DFT results

Calculations on the surface step with line direction [001] on the (110) plane of cubic RuAl intermetallic (Pm-3m) (single-height step on vicinal (320) with 10.5 Å wide terraces, no reconstruction, PBEsol lowest-energy edge at midpoint chemical potentials, minimum coordination number 8 at Al, 0.5 extra Al atoms per repeat unit with respect to the bulk and terraces, at the Ru site with coordination number 13 within 3.09 Å) with PBEsol yield an outward displacement from the bulk position normal to the vicinal surface of 0.06 Å, a mean bond-length relaxation (d − d_bulk)/d_bulk of 0.2 % and an occupied d-band center relative to the Fermi level of -2.24 eV.